{"compound": "CoGeLaN", "space_group": "#129", "system": "neutral interstitial oxygen (O_i), 32-atom supercell, elemental reference states", "method": "OFR2", "remark": "doubtful: it includes the strain energy of another functional's geometry", "E_f [eV]": -2.36}